Calculated properties

formula, system, functional, remark, surface stress component parallel to the 5.08 Å lattice vector (positive = tensile) [N/m], tension-positive surface stress at right angles to the cell's 5.08 Å side [N/m], surface shear stress magnitude along the 5.08 Å cell vector [N/m]
Pca2_1 ZrO2 (110) slab in vacuum (8 cation layers), "polar axis c, with 1 × (O added as a peroxide) on each face per 37 Å² cell", r2SCAN+rVV10, not checked against measurements, -3.03, 1.58, 0.02